{"compound": "FeCo2NiN", "space_group": "P4/mmm", "method": "DFT-r2SCAN", "occupation n_3d per Fe atom": 6.5, "Fe 3d-band center vs. E_F (occupied states) [eV]": -3.43, "occupation n_3d per Co atom": 7.7, "Co 3d-band center vs. E_F (occupied states) [eV]": -2.58, "occupation n_3d per Ni atom": 8.8, "Ni 3d-band center vs. E_F (occupied states) [eV]": -1.98}